Simulation summary

formula & space group & system & method & remark & result \\
\hline
aluminium nitride & - & diffusion of the Sc_Al-V_Al complex, wurtzite, charge state -3 & DFT-HSE06 & this method missed its lab check & Em in the (0 0 1) plane 2.50 eV \\
boron nitride & - & diffusion of the Al_B-V_B complex, zinc-blende, charge state -3 & RPA+ on HSE06's orbitals & this method missed its lab check & ΔEm for three-dimensional migration 3.39 eV \\
ZrO2 & P21/c & Na migration by the interstitial mechanism, monoclinic, charge +1 & DFT-HSE06 & - & Em in the (-1 0 2) plane 2.42 eV \\
carborundum & F-43m & diffusion of the Se_Si-V_Si complex, 3C, charge state 0, unpaired electrons: 2 & DFT-r2SCAN & In r2SCAN the search met a form with two or more host atoms on other elements' sites, 1.6 eV under the path's top & ΔEm for 3D migration 5.27 eV; max. ETS over solute jumps 0.67 eV \\
SrTiO3 & - & Cr migration by the interstitial mechanism, tetragonal, charge +2, unpaired electrons: 4 & RPA+ on HSE06's orbitals & The search reached its limit of time before it had tried every likely hop, so a lower path is likelier than usual; The lowest form's or the saddle's largest moves, in the smaller cell and then in HSE06, add up to over 0.8 Å, so HSE06's value is less sure; In earlier runs, with structures that HSE06 relaxed itself, its barrier was 2.00 eV, so r2SCAN's may not suit this or the later methods; this method missed its lab check & ΔEm for three-dimensional migration 1.88 eV \\
Cu2CdSiTeSe3 & Cm & Cu migration by the vacancy mechanism, charge: 1, path: the easiest & r2SCAN on a learned potential's paths & - & migration energy 0.78 eV \\
TiO2 & P42/mnm & H migration by the interstitial mechanism, rutile, charge +1 & DFT-r2SCAN & The test that the top is a first-order saddle didn't settle & migration barrier along [0 0 1] 0.69 eV; Em (3D, upper bound) 1.04 eV \\
GaN & - & Li migration by the interstitial mechanism, wurtzite, charge +1 & DFT-r2SCAN & this method missed its lab check & migration barrier along [0 0 1] 1.18 eV \\
hafnium(IV) oxide & Pca21 & migration of the F interstitial, polar orthorhombic, charge state -1 & DFT-HSE06 & - & migration barrier along [1 0 0] 0.84 eV \\
A15-type V3Ge & - & vanadium vacancy hopping, path: the easiest & r2SCAN on a learned potential's paths & - & migration energy 0.76 eV \\
Al2O3 & - & Mn migration by the interstitial mechanism, corundum, charge +1 & RPA+ on HSE06's orbitals & At the highest saddle the closed shell isn't the lowest electronic state; If the spin changes on the way, to 4 unpaired electrons, the barrier in r2SCAN could be as low as 2.69 eV; If the spin changes on the way, to 4 unpaired electrons, the barrier in HSE06 could be as low as 2.47 eV; If the spin changes on the way, to 2 unpaired electrons, the barrier in r2SCAN in the smaller cell could be as low as 3.43 eV; this method missed its lab check & Em in the (0 0 1) plane 4.47 eV \\
Si3N4 & P63/m & Sn migration by the interstitial mechanism, β-phase, charge +2 & DFT-HSE06 & - & migration barrier along [0 0 1] 0.09 eV \\